First-principles data

[rev-vdW-DF2//r2SCAN+rVV10] methylated a-SiO2 representing SiOCH, with surface densities of 2.8 nm⁻² for Si-CH3 and 1.4 nm⁻² for OH, reaction O-H* + Ru(C6H6)(chd) → O-Ru(C6H6)(chd·H)* (Ru(C6H6)(chd) = (benzene)(1,3-cyclohexadiene)ruthenium) at a full inhibitor layer of acetic acid (bound by AcOH + OH* → C2H3O2* + H2O; 0.7 per nm²), 1.45 nm² surface unit cell (remark: not checked against measurements; a spectator ligand has slipped on or left its metal; from a constrained structure, not a true saddle; one patch of a glass that a learned potential made; the slab may have a lower form): transition-state level, with the zero of energy at the separated reactants = 1.59 eV, activation barrier from the adsorbed state = 2.13 eV, TS energy on the inhibited surface relative to that on the uninhibited surface, each at its best site = 1.30 eV
[optB88-vdW//r2SCAN+rVV10] pristine (100) surface of TiN, reaction RuCp2 → C10H9Ru* + H* (by C-H scission, on the surface's metal atoms; RuCp2 = bis(cyclopentadienyl)ruthenium) at a full inhibitor layer of acetylacetone (enol) (bound by Hacac → C5H7O2* + ½ H2; 3.4 per nm²), 1.78 nm² surface unit cell (remark: not checked against measurements; from a constrained structure, not a true saddle): transition-state level, with the zero of energy at the separated reactants = 5.11 eV, activation barrier from the adsorbed state = 5.83 eV, TS energy on the inhibited surface relative to that on the uninhibited surface, each at its best site = 4.43 eV
[r2SCAN+rVV10] amorphous Al2O3 film surface with an areal OH density of 7.2/nm², reaction O-[C3H9Si]* + GaCl3 → O-GaCl2* + [C3H9Si]Cl at a full inhibitor layer of (dimethylamino)trimethylsilane (bound by SiMe3(NMe2) + H* → SiC3H9* + C2H7N; 2.7 per nm²), less one molecule per cell,, 1.11 nm² surface unit cell (remark: not checked against measurements; one patch of a glass that a learned potential made; the slab has a lower form): transition-state level, with the zero of energy at the separated reactants = -0.16 eV, activation barrier from the adsorbed state = 2.03 eV, reaction energy from the separated reactants to the adsorbed products = -0.42 eV, energy of the separated products relative to the separated reactants = -0.16 eV
[HSE06-D3(BJ)//r2SCAN+rVV10] β-Si3N4(0001) with 6.0 OH and 6.0 NH per nm², reaction O-H* + HfI4 → O-HfI3* + HI, 1.50 nm² cell (remark: r2SCAN+rVV10 missed its lab check on barriers; a lower path may exist; the slab has a lower form): transition-state level, with the zero of energy at the separated reactants = -0.21 eV